Simulation summary

c-[C(CH(CH3)2)CHCC(CH3)(O)CHCH]* + O* → c-[C(CH(CH2)(CH3))CHCC(CH3)(O)CHCH]* + OH* on Ru(10-15) by RPBE//rev-vdW-DF2 (remark: not checked against measurements) -> ΔE_rxn (species adsorbed separately) 0.03 eV
amorphous In-Ga-Zn-O (In:Ga:Zn = 1:1:2), Ga atom (bonded to 4 O; to 5 O without the defect; 3.62 Å from the defect) at interstitial H (charge +1; as a hydroxyl; nearest metals Ga at 2.3 Å, Zn at 2.4 Å, Ga at 2.7 Å, Zn at 2.9 Å and Ga at 3.6 Å) by HSE06 on r2SCAN geometries (remark: such values missed their lab check; a learned potential made the glass) -> C_Q (e²qQ/h) of ⁷¹Ga -14.0 MHz
beta-Si3N4 [P63/m], Pb on Si's site, net spin 1 μB at charge -1 and 0 μB at charge -2 by HISS (remark: one charge is never the lowest (negative U); it has rearranged away from the named sites; one vibration describes it poorly; such values missed their lab check) -> S_HR in charge state -1, from the geometry of charge state -2 61, accepting-mode phonon energy ħΩ for charge state -1, along the -1/-2 configuration coordinate 20 meV, S_HR in charge state -2, from the geometry of charge state -1 180, accepting-mode phonon energy ħΩ for charge state -2, along the -1/-2 configuration coordinate 15 meV, PL band width W(0 K) for hole capture by the -2 state 0.41 eV
gas-phase dissociative electron attachment e⁻ + ZnCpCl → ZnCp⁻ + Cl by PBE0-D3(BJ)//ωB97X-D3(BJ) (remark: not checked against measurements) -> thermodynamic threshold energy at 0 K 2.54 eV
SiFI on Si-terminated tetragonal MoSi2(112) by rev-vdW-DF2 (remark: some starts fell apart, so it may be short-lived) -> q_ads (Bader) -0.08 e, work function change upon adsorption at one adsorbate per 1.24 nm² 0.30 eV, top harmonic vibrational frequency of the adsorbed species 802 cm-1
a 7-layer stack of H-MoTe2 in AbA BcB CaC AbA BcB CaC AbA stacking, sites lettered from the bottom, anions in capitals by r2SCAN+rVV10 (remark: not checked against measurements) -> fraction of the VBM probability density in layer 6 from the bottom 52 %, fraction of the VBM probability density in layer 7 from the bottom 22 %, CB edge position (0.60 of the way from the zone centre to K) vs. top vacuum level -4.220 eV, layer-projected weight of the conduction band minimum (CBM) on layer 1 from the bottom 29 %, layer-projected weight of the conduction band minimum (CBM) on layer 2 from the bottom 40 %, layer-projected weight of the conduction band minimum (CBM) on layer 3 from the bottom 22 %
a-InGaZnO4 model prepared by cooling at 3 K/ps, Ga atom (bonded to 5 O at 1.86 to 1.98 Å), sample 3, generated by quenching, no defect introduced by r²SCAN (remark: such values missed their lab check; a learned potential made the glass) -> C_Q (e²qQ/h) of ⁷¹Ga 18.0 MHz, EFG asymmetry parameter η 0.73
bare TiN(100), tricarbonyl(2,3-dimethylbutadiene)ruthenium adsorbed on a full inhibitor layer of bis(dimethylamino)dimethylsilane (bound by SiMe2(NMe2)2 → SiC4H12N* + C2H6N*; 1.1 per nm²), 1.78 nm² cell by rev-vdW-DF2//r2SCAN+rVV10 (remark: not checked against measurements) -> ΔE_ads for the molecularly adsorbed state (negative = stable) -0.52 eV
gaseous RuF(CO)2, name: dicarbonylfluororuthenium by binary-encounter-Bethe (BEB) theory on Hartree-Fock orbitals with an ωB97M-V threshold (remark: not checked against measurements; Hartree-Fock's electronic state may differ from DFT's) -> electron-impact ionisation rate coefficient for Maxwellian electrons at kT = 2 eV 1.2e-16 m³/s, electron-impact ionisation rate coefficient for Maxwellian electrons at kT = 3 eV 1.1e-15 m³/s, electron-impact ionisation rate coefficient for Maxwellian electrons at kT = 5 eV 8.8e-15 m³/s, electron-impact ionisation rate coefficient for Maxwellian electrons at kT = 10 eV 5.4e-14 m³/s
H2O adsorbed on Si0.5Ge0.5(100)-(2×1), with one Cl on each dimer atom, coverage 0.82 per nm², intact by rev-vdW-DF2//r2SCAN+rVV10 (remark: not checked against measurements; one random arrangement of the alloy) -> electronic adsorption energy ΔE_ads, exothermic negative -0.45 eV
O-site vacancy in 2:1 In:Ga amorphous oxide (cation atomic ratio), N = 180 atoms, sample 5 by HSE06 (relaxed in HSE06) (remark: a learned potential made the glass; not checked against measurements; the RPA puts such levels lower in energy; corrected for the glass's own relaxation) -> CTL (+2/0) depth from the CBM, most stable site at each charge -0.46 eV
amorphous gallium-zinc oxide (1:5 Ga:Zn), Zn atom (neighbours O at 1.92, 2.04, 2.05 and 2.07 Å; nearest metal Zn at 2.84 Å; 3.98 Å from the defect) at an O vacancy (charge +1; the missing O was bonded to 1 Ga and 2 Zn; nearest metals Zn at 1.7 Å, Zn at 1.8 Å, Ga at 2.5 Å, Zn at 2.7 Å and Zn at 2.8 Å) by LAK on r2SCAN geometries (remark: a learned potential made the glass; this form is never the stable one in HSE06) -> l = 0 component of the spin population in the atom's PAW augmentation sphere 0.002 electrons, α minus β p-electron population in the atom's PAW sphere 0.000 electrons, n_d↑ − n_d↓ in the atom's PAW sphere 0.002 electrons
dried a-SiO2 substrate with strained Si exposed at the surface and free OH at 1.4 groups/nm², SiH3Cl adsorbed, A = 1.45 nm² per cell by transition-state theory on r2SCAN+rVV10 (remark: not checked against measurements; one patch of a glass that a learned potential made; the slab has a lower form) -> activation energy of non-dissociative desorption at 250 °C (Arrhenius) 0.37 eV, log10(ν_des / s⁻¹) for desorption of the intact molecule at 250 °C 15.7, log10 of the rate coefficient for molecular desorption in s⁻¹ at 150 °C 11.3, log10 of the rate coefficient for molecular desorption in s⁻¹ at 250 °C 12.1, log10 of the rate coefficient for molecular desorption in s⁻¹ at 350 °C 12.7, log10 of the rate coefficient for molecular desorption in s⁻¹ at 450 °C 13.1
LaAl2Ge2 [P-3m1], r2SCAN lattice parameters and atomic positions by LAK + Boltzmann transport with a constant mean free path (remark: not checked against measurements) -> Δρ_⊥/ρ_0 (orbital, averaged over three axes, Bλ = 100 T·nm) 0.75 %, Δρ_⊥/ρ_0 (orbital, averaged over three axes, Bλ = 1000 T·nm) 31 %, longitudinal orbital MR (three-axis average, field × mean free path = 100 T nm) 0.62 %, longitudinal orbital MR (three-axis average, field × mean free path = 1000 T nm) 33 %
amorphous In-Ga-Zn-O (In:Ga:Zn = 1:2:1), O atom (bonded to 1 In and 2 Ga; 2.83 Å from the defect) at an O vacancy (charge 0; the missing O was bonded to 2 Ga and 1 Zn; nearest metals Zn at 1.6 Å, Ga at 1.6 Å, Ga at 1.6 Å, Ga at 3.1 Å and Ga at 3.3 Å) by r²SCAN (remark: not checked against measurements; a learned potential made the glass; with the core hole its sign may differ) -> O 1s BE shift (initial state only) vs. mean O BE of the defect-free film 0.18 eV, initial-state contribution to the O 1s binding energy shift, referenced to the same atom with no defect present -0.01 eV
gas-phase dissociative electron attachment e⁻ + SnCl3(OMe) → SnCl3 + OCH3⁻ by PBE0-D3(BJ)//ωB97X-D3(BJ) (remark: not checked against measurements) -> thermodynamic threshold energy at 0 K 1.44 eV